crystal  space group  case  theory  result
BiTiNbO6  P1, #1  -  r²SCAN+rVV10  crystal density 6.19 g/cm^3; formation energy ΔE_cp relative to the most competing phases 16 meV/atom; energy of cohesion 6.16 eV per atom
(10-12) gamma-Ni31Si12 surface  -  without spin polarization  r2SCAN  specific surface energy 2.25 J m⁻²